DFT results

* ruthenium (Ru) (Fm-3m, #225), under equibiaxial tensile strain in the (111) plane, relaxed along the normal: r2SCAN meta-GGA (remark: run without spin, though a magnetic state lies lower at the highest stress) average in-plane true stress at 0.8% biaxial strain 5.77 GPa, average in-plane true stress at 2% biaxial strain 13.5 GPa
* boron arsenide (BAs) (F-43m, #216), under equibiaxial tensile strain in the (111) plane, relaxed along the normal: r2SCAN meta-GGA average in-plane true stress at 12% biaxial strain 25.2 GPa, average in-plane true stress at 14% biaxial strain 26.6 GPa, average in-plane true stress at 16% biaxial strain 27.4 GPa, average in-plane true stress at 18% biaxial strain 27.8 GPa, average in-plane true stress at 20% biaxial strain 27.8 GPa, average in-plane true stress at 22% biaxial strain 27.5 GPa
* germanium telluride (GeTe) (R3m, #160), polar rhombohedral structure, in biaxial tension in (11-20), equal strains in the plane, free along its normal: RPBE average in-plane true stress at 0.8% biaxial strain 0.40 GPa, average in-plane true stress at 2% biaxial strain 0.93 GPa, average in-plane true stress at 4% biaxial strain 1.60 GPa, average in-plane true stress at 6% biaxial strain 2.06 GPa